1. AgZn$_{2}$InTe$_{4}$ in #121: r2SCAN+rVV10 mass density 5.83 g cm⁻³, energy above the lowest-energy combination of other phases 10 meV/atom, cohesive energy of the solid 2.80 eV atom⁻¹
2. NaLaSn in #194: r2SCANh mass density 5.09 g cm⁻³, energy above the lowest-energy combination of other phases -48 meV/atom
3. Ir4Al in I4/m: r²SCAN mass density 18.75 g cm⁻³, energy above the lowest-energy combination of other phases 87 meV/atom, cohesive energy of the solid 6.75 eV atom⁻¹, Fermi-level density of states 0.83 per eV per atom
4. FeB-type titanium monosilicide: LDA mass density 4.46 g cm⁻³, energy above the lowest-energy combination of other phases -38 meV/atom, Fermi-level density of states 0.26 per eV per atom; vs experiment: density = 4.32 g/cm³ (X-ray)
5. Ba$_{2}$(O$_{2}$)F$_{2}$ in #12: r2SCAN+rVV10 mass density 5.38 g cm⁻³, energy above the lowest-energy combination of other phases 18 meV/atom, cohesive energy of the solid 5.16 eV atom⁻¹
6. AgCu$_{7}$P$_{8}$N$_{16}$ in #82: B3LYP mass density 5.26 g cm⁻³, energy above the lowest-energy combination of other phases 63 meV/atom
7. ordered MgSe$_{0.5}$S$_{0.5}$ in #115: r²SCAN mass density 2.72 g cm⁻³, energy above the lowest-energy combination of other phases 25 meV/atom, cohesive energy of the solid 3.77 eV atom⁻¹
8. moganite (silicon dioxide): r²SCAN mass density 2.64 g cm⁻³, energy above the lowest-energy combination of other phases -427 meV/atom, cohesive energy of the solid 6.44 eV atom⁻¹; vs experiment: SiO2 (amorphous, fused quartz glass): density = 2.2 g/cm³ (293 K); SiO2 (phase not stated): cohesive energy = 1864.9 kJ/mol, or 6.4428 eV per atom (298 K)
9. Y8Sc24N32Br in P1, no spin: r²SCAN mass density 4.77 g cm⁻³, cohesive energy of the solid 6.33 eV atom⁻¹, Fermi-level density of states 0.06 per eV per atom
10. Gd$_{2}$C (digadolinium carbide) in #166: optB86b-vdW mass density 7.83 g cm⁻³, energy above the lowest-energy combination of other phases -83 meV/atom, Fermi-level density of states 0.75 per eV per atom
11. Ca$_{3}$TeO$_{6}$ (calcium orthotellurate) in #14: r2SCAN+rVV10 mass density 4.44 g cm⁻³, energy above the lowest-energy combination of other phases -75 meV/atom, cohesive energy of the solid 5.31 eV atom⁻¹
12. Y$_{2}$Pt$_{3}$Al$_{5}$ in #72: r²SCAN mass density 8.12 g cm⁻³, energy above the lowest-energy combination of other phases 40 meV/atom, cohesive energy of the solid 5.40 eV atom⁻¹, Fermi-level density of states 0.37 per eV per atom
13. Rb$_{8}$Li$_{8}$Mg$_{7}$TiO$_{16}$ in #1: r²SCAN mass density 3.47 g cm⁻³, energy above the lowest-energy combination of other phases 135 meV/atom, cohesive energy of the solid 4.10 eV atom⁻¹
14. Na$_{2}$ZnI$_{4}$ in #62: r2SCAN+rVV10 mass density 4.06 g cm⁻³, energy above the lowest-energy combination of other phases 8 meV/atom, cohesive energy of the solid 2.52 eV atom⁻¹
15. Li4ZnSi in P6/mmm: r²SCAN mass density 2.38 g cm⁻³, energy above the lowest-energy combination of other phases 35 meV/atom, cohesive energy of the solid 2.30 eV atom⁻¹, Fermi-level density of states 0.16 per eV per atom
16. Mn$_{2}$OsGe$_{5}$ in #118: r²SCAN mass density 9.13 g cm⁻³, energy above the lowest-energy combination of other phases 133 meV/atom, cohesive energy of the solid 4.21 eV atom⁻¹, Fermi-level density of states 0.22 per eV per atom
17. brookite TiO2 in Pbca: r²SCAN mass density 4.12 g cm⁻³, energy above the lowest-energy combination of other phases -146 meV/atom, cohesive energy of the solid 6.78 eV atom⁻¹; vs experiment: density = 4.14 g/cm³ (brookite, specific gravity of mineral); TiO2 (phase not stated): cohesive energy = 6.59 eV per atom (atomization enthalpy at 298 K, from measured heats, thermochemical cycle)
18. CrVW2O8 in Cmmm: r2SCAN+U mass density 7.67 g cm⁻³, energy above the lowest-energy combination of other phases -1 meV/atom
19. Zr$_{2}$CAs in #194: r²SCAN mass density 6.78 g cm⁻³, energy above the lowest-energy combination of other phases 29 meV/atom, cohesive energy of the solid 6.60 eV atom⁻¹, Fermi-level density of states 0.51 per eV per atom
20. YTa$_{3}$O$_{9}$ in #11: r²SCAN mass density 8.01 g cm⁻³, energy above the lowest-energy combination of other phases 1 meV/atom, cohesive energy of the solid 7.43 eV atom⁻¹
21. MnCo$_{2}$Ga$_{4}$ in #123: r²SCAN mass density 7.85 g cm⁻³, energy above the lowest-energy combination of other phases 31 meV/atom, cohesive energy of the solid 3.62 eV atom⁻¹, Fermi-level density of states 0.34 per eV per atom
22. Gd$_{3}$CuO$_{6}$ in #2: r²SCAN mass density 7.85 g cm⁻³, energy above the lowest-energy combination of other phases 14 meV/atom, cohesive energy of the solid 6.27 eV atom⁻¹
23. Ac$_{2}$RuO$_{6}$ in #19: r²SCAN mass density 7.78 g cm⁻³, energy above the lowest-energy combination of other phases 36 meV/atom, cohesive energy of the solid 5.90 eV atom⁻¹
24. LaSbS in Pnma: r²SCAN mass density 6.08 g cm⁻³, energy above the lowest-energy combination of other phases -79 meV/atom, cohesive energy of the solid 4.97 eV atom⁻¹, Fermi-level density of states 0.05 per eV per atom